{"formula": "B2 ScRu", "sg": "Pm-3m", "xc": "r²SCAN", "vibrational free energy at 50 K [meV/atom]": 32, "vibrational free energy at 100 K [meV/atom]": 29, "vibrational free energy at 200 K [meV/atom]": 12, "vibrational free energy at 298 K [meV/atom]": -15, "vibrational free energy at 600 K [meV/atom]": -143, "vibrational free energy at 1000 K [meV/atom]": -372}